Simulation summary

## (101) face of α-cristobalite (SiO2) bearing 4.9 single silanols (≡Si–OH) per square nanometre, reaction Ta-O-H* + SiCl4 → Ta-O-SiCl3* + HCl (next cycle's ligand exchange; following O-H* + TaCl5 → O-TaCl4* + HCl and then O-TaCl4* + H2O → O-TaCl3(OH)* + HCl and then O-TaCl3(OH)* + H2O → O-TaCl2(OH)2* + HCl and then O-TaCl2(OH)2* + H2O → O-TaCl(OH)3* + HCl and then O-TaCl(OH)3* + H2O → O-Ta(OH)4* + HCl; the grafted Ta is bonded to one O and one OH of the surface), 1.63 nm² supercell
r2SCAN+rVV10 results
length of the newly formed Si–O bond in the product: 1.60 Å